First-principles data

DyFe6Ga6 in Immm / r²SCAN / Dy 5d orbital occupancy per atom 2.5 / occupied Dy 5d band center relative to the Fermi level -2.80 eV / Fe 3d orbital occupancy per atom 6.8 / occupied Fe 3d band center relative to the Fermi level -2.47 eV / Ga 4s orbital occupancy per atom 1.2 / occupied Ga 4s band center relative to the Fermi level -6.64 eV
AgLa2Ru in Fm-3m / r²SCAN / La 5d orbital occupancy per atom 2.2 / occupied La 5d band center relative to the Fermi level -2.00 eV / La 4f orbital occupancy per atom 0.2 / occupied La 4f band center relative to the Fermi level -1.49 eV / Ru 4d orbital occupancy per atom 7.5 / occupied Ru 4d band center relative to the Fermi level -1.54 eV
Fe2Ni2Pd2Pt in C2/m / r²SCAN / Pt 5d orbital occupancy per atom 9.1 / occupied Pt 5d band center relative to the Fermi level -3.79 eV
Ge3I5La6 in C2/m / r2SCAN+rVV10 / La 5d orbital occupancy per atom 2.0 / occupied La 5d band center relative to the Fermi level -2.45 eV / La 4f orbital occupancy per atom 0.1 / occupied La 4f band center relative to the Fermi level -1.87 eV / Ge 4s orbital occupancy per atom 1.4 / occupied Ge 4s band center relative to the Fermi level -7.54 eV
MgScZn3 in Cmcm / r²SCAN / Sc 3d orbital occupancy per atom 2.3 / occupied Sc 3d band center relative to the Fermi level -1.69 eV / Zn 3d orbital occupancy per atom 10 / occupied Zn 3d band center relative to the Fermi level -7.48 eV
CoRuScTa in P4mm / r²SCAN / Ru 4d orbital occupancy per atom 7.4 / occupied Ru 4d band center relative to the Fermi level -2.83 eV
Ni2PdSb6 in P-31m / r²SCAN / Ni 3d orbital occupancy per atom 8.9 / occupied Ni 3d band center relative to the Fermi level -2.60 eV / Pd 4d orbital occupancy per atom 9.2 / occupied Pd 4d band center relative to the Fermi level -3.80 eV / Sb 5s orbital occupancy per atom 1.7 / occupied Sb 5s band center relative to the Fermi level -9.42 eV
CGaMoV in P-3m1 / r²SCAN / V 3d orbital occupancy per atom 3.9 / occupied V 3d band center relative to the Fermi level -2.63 eV / Mo 4d orbital occupancy per atom 5.2 / occupied Mo 4d band center relative to the Fermi level -3.57 eV / Ga 4s orbital occupancy per atom 1.1 / occupied Ga 4s band center relative to the Fermi level -6.84 eV